Task: estimate the LAK on r²SCAN geometries result for Be-doped cubic BN (F-43m) with 3.12% of the B sites substituted (2.7×10²¹ cm⁻³) (neutral dopants in a periodic supercell, undoped r2SCAN lattice parameters, without SOC) (remark: the same calculation in HSE06 missed its lab check).
Answer: plasma effective mass of holes (undoped host, rigid bands, same carrier density) 0.718 m₀ and unscreened plasma frequency ħω_p (rigid-band model of the undoped host, same hole density) 2.26 eV

Q: What does PBE0-D3(BJ)//ωB97X-D3(BJ) give for the reactant complex (RC) for the insertion reaction MoCl4 + SiHCl → Mo(SiHCl2)Cl3 in the gas phase (spin multiplicity 3) (remark: not checked against measurements)?
A: The ΔH_298 with respect to the isolated reactants is -95.7 kJ/mol.

Task: estimate the LC-ωPBE-D3(BJ)/SMD//B3LYP-D4 result for the oxidative reaction of H2O2 with the Si–H bond of the silicon model cluster Si(SiH3)3–H in aqueous medium (1 further explicit water, etchant at 1 mol/L, an alternative to the lowest path found, one-step oxidation) (remark: this method missed its lab check; a closed shell was kept, though an open one is lower).
Answer: free energy of activation ΔG_act (25 °C, max. rise from reactants or any prior minimum) 210.0 kJ/mol

Task: estimate the HISS result for W on Si's site near the interface of pseudomorphic Si0.75Ge0.25 on Si(001) (2.0 Å into the Si from interface 1, at a site bonded to 4 Si, Fermi level at the VBM of Si0.75Ge0.25, against bcc W and Si) (remark: one site in one model; a hybrid's energy for a metal is a doubtful reference; not checked against measurements).
Answer: E_f (q = 0) 3.94 eV and E_f (q = -1) 5.05 eV

Q: What does binary-encounter-Bethe (BEB) theory on G0W0 levels//ωB97X-D3(BJ) give for gaseous AgMe (name: methylsilver) (remark: not checked against measurements)?
A: The electron-impact ionisation rate coefficient for Maxwellian electrons at kT = 2 eV is 4.6e-16 m³/s, the electron-impact ionisation rate coefficient for Maxwellian electrons at kT = 3 eV is 3e-15 m³/s, the electron-impact ionisation rate coefficient for Maxwellian electrons at kT = 5 eV is 1.6e-14 m³/s and the electron-impact ionisation rate coefficient for Maxwellian electrons at kT = 10 eV is 7.5e-14 m³/s.

Q: What does r2SCAN give for the 14 non-hydroxyl O atoms (those within 4 Å of the defect) at interstitial H (charge +1; as a hydroxyl; nearest metals Ga at 2.4 Å, Ga at 2.6 Å, Ga at 2.7 Å, In at 2.8 Å and In at 2.9 Å) in In-Ga-O in the amorphous phase (In:Ga at. ratio 1:5) (remark: not checked against measurements; a learned potential made the glass; without the cell's charged background, about 0.2 eV higher per unit of positive charge)?
A: The average initial-state O 1s core-level binding energy shift relative to the same atoms in the defect-free structure is -0.03 eV.

Q: What does r2SCAN give for an O atom (bonded to 1 Ga and 3 Zn at 1.82 to 2.10 Å) in amorphous Ga-Zn oxide (Ga:Zn = 1:5) (defect-free, quenched sample 5) (remark: such values missed their lab check; a learned potential made the glass)?
A: The ¹⁷O quadrupole coupling C_Q (eQV_zz/h) is 3.66 MHz and the asymmetry parameter of the nuclear quadrupole interaction is 0.32.

Q: What does r²SCAN+rVV10 with HSE06 band edges give for interstitial Co in Ge4Se3S [P-1] (an ordered alloy) (remark: a lower state may be missing; a further charge may be stable; a charge may not be stable)?
A: The most positive stable charge state is 2 e.